Simulation summary

formula  space group  system  theory  remark  result
RbNaO  P4/nmm  holes  r²SCAN with spin–orbit coupling  -  Seebeck coefficient at 600 K and a carrier concentration of 1e+18 cm⁻³ 862 μV/K; Seebeck coefficient at 600 K and a carrier concentration of 1e+19 cm⁻³ 664 μV/K; Seebeck coefficient at 600 K and a carrier concentration of 1e+20 cm⁻³ 466 μV/K; Seebeck coefficient at 600 K and a carrier concentration of 1e+21 cm⁻³ 276 μV/K
monoclinic CaLaAgTe<sub>3</sub>  P2<sub>1</sub>/m, monoclinic  -  r²SCAN+rVV10 and r²SCAN  -  average LO phonon energy 21 meV
monoclinic PaOBr<sub>3</sub>  C2/m, monoclinic  -  r²SCAN and r²SCAN+rVV10  -  total (electronic + ionic) dielectric constant 8.8
Mo2C  P-3m1  -  r²SCAN  -  rms thermal displacement of Mo atoms parallel to c at 298 K 0.051 Å; u<sub>rms</sub>,⊥c(Mo, 298 K) 0.053 Å; rms thermal displacement of C atoms parallel to c at 298 K 0.067 Å; u<sub>rms</sub>,⊥c(C, 298 K) 0.059 Å
triclinic Cu<sub>3</sub>(AsO<sub>4</sub>)<sub>2</sub>  P-1, triclinic  -  r²SCAN  -  vibrational free energy F<sub>vib</sub> at T = 50 K 71 meV atom⁻¹; vibrational free energy F<sub>vib</sub> at T = 100 K 70 meV atom⁻¹; vibrational free energy F<sub>vib</sub> at T = 200 K 60 meV atom⁻¹; vibrational free energy F<sub>vib</sub> at T = 298 K 43 meV atom⁻¹; vibrational free energy F<sub>vib</sub> at T = 600 K -44 meV atom⁻¹; vibrational free energy F<sub>vib</sub> at T = 1000 K -213 meV atom⁻¹
monoclinic SrCuSbTe<sub>3</sub>  P2<sub>1</sub>/m, monoclinic  -  r²SCAN with spin–orbit coupling  The undoped crystal's own electrons and holes change the coefficient by 10 μV/K or more up to 10¹⁹ per cm³ at 600 K and up to 10²⁰ at 900 K, and the second set's often at heavier doping and lower temperature too. Those values, of which some even have their sign reversed, hang on the gap, and on giving electrons and holes the same relaxation time. r2SCAN usually makes a gap too narrow. HSE06 gives these bands a gap of 0.89 eV  intrinsic carrier density at 300 K 5.9e+15 cm^-3; intrinsic carrier density at 600 K 1.2e+18 cm^-3; intrinsic carrier density at 900 K 9.2e+18 cm^-3
Al(OH)2Br·2H2O  C2/c  holes  HSE06 with spin–orbit coupling  The holes are so heavy that they may hop rather than move in bands, which the calculation assumes  peak τ-scaled power factor σS²/τ at 300 K 3.6 ×10¹⁰ W/(m K² s); peak τ-scaled power factor σS²/τ at 600 K 4.4 ×10¹⁰ W/(m K² s); peak τ-scaled power factor σS²/τ at 900 K 4.3 ×10¹⁰ W/(m K² s)
SmBi2O4Cl  P4/mmm  -  r²SCAN  -  Fröhlich α (electrons) 1.54; electron polaron stabilization energy 72 meV; electron polaron effective mass 0.39 m_e; dimensionless Fröhlich hole–phonon coupling constant 3.12; binding energy of the hole polaron 150 meV; polaron effective mass m<sub>p</sub>* (holes) 2.4 m_e
tetragonal K<sub>3</sub>Ta(O<sub>2</sub>)<sub>4</sub>  I-42m, tetragonal  p-type transport  r²SCAN with spin–orbit coupling  The holes are so heavy that they may hop rather than move in bands, which the calculation assumes  Seebeck coefficient at 900 K and a carrier concentration of 1e+18 cm⁻³ 828 μV/K; Seebeck coefficient at 900 K and a carrier concentration of 1e+19 cm⁻³ 630 μV/K; Seebeck coefficient at 900 K and a carrier concentration of 1e+20 cm⁻³ 431 μV/K; Seebeck coefficient at 900 K and a carrier concentration of 1e+21 cm⁻³ 232 μV/K
CdZn4Se5  I-4m2  -  r²SCAN  -  max. EO coefficient r<sub>ij</sub> 3.30 pm/V; max. electro-optic FOM (n³r) 54.3 pm/V; largest n³r divided by the dielectric constant along the field 5.59 pm/V
monoclinic GaAlSe<sub>3</sub>  Cc, monoclinic  for T = 300 K  r²SCAN+rVV10  -  median mean free path of heat carriers 88 nm; median group velocity of heat-carrying phonons 2.2 km s⁻¹; median lifetime of heat-carrying phonons 37 ps
monoclinic Cu<sub>2</sub>F<sub>5</sub>  C2/c, monoclinic  -  r²SCAN  may be too low, without LO-TO splitting  phonon cutoff frequency 572 cm^-1